HfO₂(1̄11) (monoclinic, fluorinated, 18.3 F/nm²), one impact of a neutral 50 eV Ar atom, incident at 75° from the normal, on a line that passes 1.62 Å from F 0.6 Å above the top and 1.93 Å from F 1.8 Å above the top, slab at 0 K, at the moment of the greatest force on the projectile / r²SCAN+rVV10 on r²SCAN geometries (remark: not checked against measurements; one trajectory, not a mean) / potential energy (relative to the slab at rest and the projectile far away) 7.86 eV
Si(100)-(2×1), with one Br on each dimer atom, one impact of a neutral 25 eV Kr atom, incident along the normal, on a line that passes 0.93 Å from Br 2.1 Å above the top and 0.70 Å from Si at the top, slab at 0 K, at the moment of the greatest force on the projectile / PBEsol on r²SCAN geometries (remark: not checked against measurements; one trajectory, not a mean) / potential energy (relative to the slab at rest and the projectile far away) 9.97 eV